When Lu2ZnP2S (R3m) is calculated with HSE, the calculated minimum direct band gap is 2.07 eV. We ran GGA-PBE on rhombohedral yttrium tungsten oxide (Y$_{6}$WO$_{12}$) (R$\bar{3}$, rhombohedral) and found that its calculated minimum direct band gap is 3.19 eV.